Ca2CuNiO6 (space group P4/mmm)
functional: BLYP
remark: doubtful: it includes the strain energy of another functional's geometry
formation energy per atom: -1.5 eV atom⁻¹

RuZnP2 (space group R3m, rhombohedral)
functional: GGA-PBEsol
formation energy per atom: 0.0 eV atom⁻¹